Crystal  System  Method  Remark  Result
the aqueous cleavage of the Hf-O bond of Hf(OSiH3)2(OH)-OSiH3 (a cluster model of a silicate of Hf) by H2O2 (keeping its O-O bond)  3 further explicit waters, etchant at 1 mol/L, a path on which the metal first binds the new group  r2SCAN-D4/SMD//B3LYP-D4  this method missed its lab check; the change with temperature is unreliable; the metal has fewer neighbors than in many solids, so may react far more easily than its film; the metal may hold too few waters; ωB97M-V's barriers on metals are below measured ones; forms with a further bridge, which can be much lower, were left out  lg(k/s⁻¹) per bond from Eyring theory at 80 °C and c(etchant) = 1 mol/L 5.4
solution-phase oxidation by HO₂⁻ of the Si–Sn linkage in SiH₂(OH)–SnH₃ (a cluster mimicking SiGeSn, with water as solvent)  extra explicit H2O: 3, etchant: 1 mol/L, reaction type: multistep oxidation  LC-ωPBE-D3(BJ)/SMD//B3LYP-D4  this method missed its lab check; the change with temperature is unreliable  lg(k/s⁻¹) per bond from Eyring theory at 80 °C and c(etchant) = 1 mol/L 6.1
aqueous oxidation of the Si-Si bond of Si(NH2)3-SiH3 (a cluster model of silicon-rich nitride) by H2O2  extra explicit H2O: 3, etchant: 1 mol/L, reaction type: multistep oxidation  DLPNO-CCSD(T)/CBS//B3LYP-D4 plus ωB97M-V/SMD solvation  this method missed its lab check; the change with temperature is unreliable  lg(k/s⁻¹) per bond from Eyring theory at 80 °C and c(etchant) = 1 mol/L 3.0
rupture of the Si–Si bond in SiH₂(OH)-SiH₃ (a cluster representing silicon) by hydrolysis in aqueous medium with NH₃ as promoter  with 3 extra explicit water molecules and 1 M etchant, via an associative route  PBE0-D3(BJ)/SMD//B3LYP-D4  this method missed its lab check; the change with temperature is unreliable  lg(k/s⁻¹) per bond from Eyring theory at 80 °C and c(etchant) = 1 mol/L 3.6
Si–O bond cleavage in Si(OH)F₂-OSi(OH)₃ (SiO₂ cluster model) by HO₂⁻ in aqueous solution with the anion's O–O bond left intact  with 3 extra explicit water molecules and 1 M etchant, via an associative route  LC-ωPBE-D3(BJ)/SMD//B3LYP-D4  this method missed its lab check; the change with temperature is unreliable  lg(k/s⁻¹) per bond from Eyring theory at 80 °C and c(etchant) = 1 mol/L 1.4
cleavage of the Si–O bond by aqueous F⁻ in the Si(OSiH₃)F₂-OSiH₃ cluster model of SiO₂  with 4 extra explicit water molecules and 1 M etchant, via an associative route  ωB97M-V/C-PCM//B3LYP-D4  this method missed its lab check; the change with temperature is unreliable  lg(k/s⁻¹) per bond from Eyring theory at 80 °C and c(etchant) = 1 mol/L 4.9
aqueous cleavage of the Si-O bond of Si(C(CH3)3)(CH3)2-OSiH3 (a cluster model of a silylated oxide or low-k film) by OH⁻  with 3 extra explicit water molecules and 1 M etchant, via an associative route  ωB97M-V/C-PCM//B3LYP-D4  this method missed its lab check; the change with temperature is unreliable  lg(k/s⁻¹) per bond from Eyring theory at 80 °C and c(etchant) = 1 mol/L -1.8
B–O bond scission by F⁻(aq) in the B(OH)₂–OSi(OH)₃ cluster model of borosilicate glass  with 2 extra explicit water molecules and 1 M etchant, via an associative route  PBE0-D3(BJ)/SMD//B3LYP-D4  this method missed its lab check; the change with temperature is unreliable  lg(k/s⁻¹) per bond from Eyring theory at 80 °C and c(etchant) = 1 mol/L 1.8
the aqueous cleavage of the Ge-O bond of Ge(OGeH3)(OH)2-OGeH3 (a cluster model of GeO2) by OH⁻  3 further explicit waters, etchant at 1 mol/L, associative path  r2SCAN-D4/SMD//B3LYP-D4  this method missed its lab check; the change with temperature is unreliable  lg(k/s⁻¹) per bond from Eyring theory at 80 °C and c(etchant) = 1 mol/L 8.0
the aqueous cleavage of the Mo-O bond of MoO2(OH)-OMoO2OH (a cluster model of MoO3) by water  2 further explicit waters, in pure water, hydrolysis  LC-ωPBE-D3(BJ)/SMD//B3LYP-D4  this method missed its lab check; the change with temperature is unreliable; the metal has fewer neighbors than in many solids, so may react far more easily than its film; the metal may hold too few waters; ωB97M-V's barriers on metals are below measured ones; forms with a further bridge, which can be much lower, were left out  base-10 logarithm of the per-bond Eyring rate (s⁻¹) in neat water at 80 °C 5.6; base-10 logarithm of the per-bond Eyring rate (s⁻¹) in neat water at 160 °C 5.2
aqueous cleavage of the Si-O bond of Si(OH)3-OPO(OH)2 (a cluster model of phosphosilicate glass) by HO2⁻ (keeping its O-O bond)  with 3 extra explicit water molecules and 1 M etchant, via an associative route  r2SCAN-D4/SMD//B3LYP-D4  this method missed its lab check; the change with temperature is unreliable  lg(k/s⁻¹) per bond from Eyring theory at 80 °C and c(etchant) = 1 mol/L 4.3
OH⁻-induced Si–O bond scission in Si(CH₃)(OH)₂–OSiH₃ (low-k OSG cluster model) in aqueous solution  with 4 extra explicit water molecules and 1 M etchant, via an associative route  r2SCAN-D4/SMD//B3LYP-D4  this method missed its lab check; the change with temperature is unreliable  lg(k/s⁻¹) per bond from Eyring theory at 80 °C and c(etchant) = 1 mol/L 3.0
the aqueous oxidation of the In-Sb bond of InCl2(H2O)-SbH2 (a cluster model of InSb) by H2O2  3 further explicit waters, etchant at 1 mol/L, multistep oxidation  ωB97M-V/C-PCM//B3LYP-D4  this method missed its lab check; the metal has fewer neighbors than in many solids, so may react far more easily than its film; the metal may hold too few waters; ωB97M-V's barriers on metals are below measured ones  lg(k/s⁻¹) per bond from Eyring theory at 25 °C and c(etchant) = 1 mol/L -6.9
the aqueous cleavage of the Si-C bond of Si(OH)3-CH3 (a cluster model of a low-k organosilicate) by HF  6 further explicit waters, etchant at 1 mol/L, associative path  PBE0-D3(BJ)/SMD//B3LYP-D4  this method missed its lab check; the change with temperature is unreliable  lg(k/s⁻¹) per bond from Eyring theory at 80 °C and c(etchant) = 1 mol/L -13.6
W-N bond-breaking reaction in wet etching of an oxidized tungsten nitride surface (modeled as the cluster WO₂(OH)-NHWO₂OH) by aqueous HF  3 added explicit waters, c(etchant) = 1 mol/L, via initial addition of the new group to the metal  ωB97M-V/C-PCM//B3LYP-D4  this method missed its lab check; the change with temperature is unreliable; the metal has fewer neighbors than in many solids, so may react far more easily than its film; the metal may hold too few waters; ωB97M-V's barriers on metals are below measured ones; forms with a further bridge, which can be much lower, were left out  lg(k/s⁻¹) per bond from Eyring theory at 80 °C and c(etchant) = 1 mol/L 12.9
aqueous cleavage of the Si-Cl bond of Si(SiH3)3-Cl (a cluster model of silicon after a halogen's etch) by water (helped by F⁻)  direct mechanism with no adduct intermediate, 3 additional explicit waters, etchant concentration 1 mol/L  r2SCAN-D4/SMD//B3LYP-D4  this method missed its lab check; the change with temperature is unreliable; another of the molecules may react from a side branch more easily; rough, as its top isn't a saddle  lg(k/s⁻¹) per bond from Eyring theory at 80 °C and c(etchant) = 1 mol/L 5.7
water-induced Si–O bond rupture facilitated by aqueous NH₃ in the organosilicate low-k model compound Si(CH₃)₂(OH)-OSi(OH)₃  with 3 extra explicit water molecules and 1 M etchant, via an associative route  r2SCAN-D4/SMD//B3LYP-D4  this method missed its lab check; the change with temperature is unreliable  lg(k/s⁻¹) per bond from Eyring theory at 80 °C and c(etchant) = 1 mol/L -1.1
HF attack on a Si(GeH₃)(OH)₂-GeH₃ cluster representing SiGe with Si–Ge bond rupture in aqueous medium  without additional explicit water molecules, etchant 1 mol L⁻¹, direct path (no adduct)  DLPNO-CCSD(T)/CBS//B3LYP-D4 plus ωB97M-V/SMD solvation  this method missed its lab check; the change with temperature is unreliable; ωB97M-V's barriers for Ge and SiGe are far above those from measured etch rates  lg(k/s⁻¹) per bond from Eyring theory at 80 °C and c(etchant) = 1 mol/L -13.6
aqueous cleavage of the Si-Si bond of SiH2-SiH2 in the ring SiH2(SiH2)5 (a cluster model of amorphous silicon) by HF  with 3 extra explicit water molecules and 1 M etchant, via an associative route  r2SCAN-D4/SMD//B3LYP-D4  this method missed its lab check; the change with temperature is unreliable  lg(k/s⁻¹) per bond from Eyring theory at 80 °C and c(etchant) = 1 mol/L -3.3
reaction of the HF₂⁻ anion with Si(OH)₂F–OSi(OH)₃ (model compound for SiO₂) that cleaves the Si–O linkage in water  with 2 extra explicit water molecules and 1 M etchant, via an associative route  LC-ωPBE-D3(BJ)/SMD//B3LYP-D4  this method missed its lab check; the change with temperature is unreliable  lg(k/s⁻¹) per bond from Eyring theory at 80 °C and c(etchant) = 1 mol/L 6.2
Si–O scission in SiF₃–OAl(OH)₃⁻ by H₃PO₄ in aqueous solution (cluster model for Al-bearing silicate)  with 3 extra explicit water molecules and 1 M etchant, via an associative route  LC-ωPBE-D3(BJ)/SMD//B3LYP-D4  this method missed its lab check; the change with temperature is unreliable; the metal has fewer neighbors than in many solids, so may react far more easily than its film; the metal may hold too few waters; forms with a further bridge, which can be much lower, were left out  lg(k/s⁻¹) per bond from Eyring theory at 80 °C and c(etchant) = 1 mol/L 6.8; lg(k/s⁻¹) per bond from Eyring theory at 160 °C and c(etchant) = 1 mol/L 5.6
cleavage of the Si–N bond by aqueous F⁻ in the SiF₃-NHSi(CH₃)₃ cluster model of SiCN  with 3 extra explicit water molecules and 1 M etchant, via an associative route  ωB97M-V/C-PCM//B3LYP-D4  this method missed its lab check; the change with temperature is unreliable; ωB97M-V's Si-N barriers are far below those from measured etch rates  lg(k/s⁻¹) per bond from Eyring theory at 80 °C and c(etchant) = 1 mol/L 5.7
F⁻-induced Si–Si bond scission in the silicon model cluster Si(SiH₃)F₂–SiH₃ in water  microsolvated with 1 extra H2O, 1 mol·L⁻¹ etchant, associative (via adduct)  LC-ωPBE-D3(BJ)/SMD//B3LYP-D4  this method missed its lab check; the change with temperature is unreliable; rough, as its top isn't a saddle; with so few waters the barrier may be far off  lg(k/s⁻¹) per bond from Eyring theory at 80 °C and c(etchant) = 1 mol/L 0.6
F⁻ attack on SiH(OH)₂-H in water with cleavage of the Si–H bond  with 3 extra explicit water molecules and 1 M etchant, via an associative route  PBE0-D3(BJ)/SMD//B3LYP-D4  this method missed its lab check; the change with temperature is unreliable  lg(k/s⁻¹) per bond from Eyring theory at 80 °C and c(etchant) = 1 mol/L 1.0